Calculations on La11In8Ga12VO48 (space group C2) with r2SCANh yield a theoretical lowest direct bandgap of 3.09 eV, a D_calc of 6.37 g/cm^3 and an energy above the lowest-energy combination of other phases of 21 meV atom⁻¹. Calculations on langasite-type Ba3Zn3(TeO6)(PO4)2 with HSE06 yield a theoretical lowest direct bandgap of 5.13 eV. With HSE06, we obtain for BaCoO2 (space group P3121) a theoretical lowest direct bandgap of 2.61 eV and a theoretical band gap with SOC of 2.61 eV. With HSE06, we obtain for LaCdPO (space group P4/nmm) a theoretical lowest direct bandgap of 2.19 eV, a theoretical band gap with SOC of 2.15 eV, a D_calc of 6.22 g/cm^3 and an energy above the lowest-energy combination of other phases of 14 meV atom⁻¹.